Computed values

| Crystal | Space group | System | Functional | Remark | Result |
|---|---|---|---|---|---|
| rutile tin(IV) oxide | No. 136 | substitutional zinc on the tin site next to substitutional gallium on the tin site (Zn_Sn–Ga_Sn), charge -2, spin 1/2, about Cs symmetry, nucleus: Sn with 6 O at 1.99 to 2.14 Å, 2.14 Å from the atom with the most spin | DD-PBE0 on HSE06 geometries | the isotropic part lacks core polarization | isotropic component of the tin-119 hyperfine tensor 166 MHz; A_dip(¹¹⁹Sn) (A∥ = A_iso + 2A_dip) 7.86 MHz |
| gas-phase dissociative electron attachment e⁻ + Se(NEtMe)2 → Se(NEtMe)⁻ + NEtMe | - | - | r2SCAN-D4//ωB97X-D3(BJ) | not checked against measurements | reaction threshold energy from thermochemistry at 0 K 0.12 eV |
| reaction 5 Al(CH3CH(CH2)CH3)3(g) + Ni(tmeda)Cl2(g) → NiAl3(s) + 2 AlCl(g) + 11 CH3C(CH2)CH3(g) + 6 CH3CCH(g) + C2H2(g) + 2 HCN(g) + 35/2 H2(g) | - | tmeda: tetramethylethylenediamine | CCSD(T) with measured sublimation enthalpies and rev-vdW-DF2's formation energy of the solid | - | 298 K reaction enthalpy 27.80 eV |
| diffusion of the pair of substitutional Ag and a vacancy on Si sites along the (114)[1-10] symmetric tilt grain boundary in C11b WSi2 | - | - | RPBE | not checked against measurements | Em along [1-10] 1.73 eV; Em along [22-1] 3.39 eV; lowest activation energy for migration along the boundary minus that in the bulk 1.01 eV |
| step (CH3)2NNH2* → N(CH3)2* + NH2* on the (111) surface of rhodium precovered with 1.9 (Cp) per nm² | - | surface cell area 1.57 nm² | r2SCAN+rVV10//rev-vdW-DF2 | the same calculation in rev-vdW-DF2 missed its lab check on clean surfaces' barriers; the slab's lower magnetic state isn't used; the clean surface's cell may differ in width | transition-state energy relative to that on the clean surface, both referenced to the gas phase 0.39 eV |
| layered hexagonal phase of ZnO with a cadmium cation fraction of 8.33%, constrained to stay flat | - | in-plane lattice fixed to that of wurtzite (0001) at -2% biaxial strain, one Zn44Cd4O48 special quasirandom structure | HSE06 on r2SCAN+rVV10 geometries | this method missed its lab check | computed energy gap (counting any defect levels) 2.33 eV |
| inward diffusion of Cl at the Si-terminated tetragonal MoSi2(112) surface | - | 1.2 Cl atoms/nm², from its most stable site on the surface to that up to 2.15 Å deep | r2SCAN+rVV10 + harmonic transition-state theory on rescaled rev-vdW-DF2 geometries and vibrations | not checked against measurements; a lower route may have been missed; rough, as the saddle is mainly a motion of other atoms; the saddle leads to a state with a displaced host atom | decadic logarithm of the 200 °C rate coefficient in s⁻¹ -84.7; decadic logarithm of the 300 °C rate coefficient in s⁻¹ -67.9; decadic logarithm of the 400 °C rate coefficient in s⁻¹ -56.1 |
| adsorbate-free Cu (111) facet | - | C atom (in C2H6N; bonded to 3 H and N; one of 4 alike) of the adsorbed product of the step Ti(NMe2)3* → Ti(NMe2)2* + NMe2* (earlier: Ti(NMe2)4 dissociates at its bond to NMe2), adsorbed at a surface density of 1.14 × 10¹⁴ per cm² | r2SCAN on r2SCAN+rVV10 geometries | the product may have lower forms | C Bader charge (ground state) 0.40 e; q_Bader(C) with the core hole (hole charge included) -0.76 e; Bader electron gain ΔN of the adsorbate in response to core ionization (overestimates the transferred charge) 0.63; difference between the highest and lowest initial-state C 1s shifts of like atoms 0.21 eV |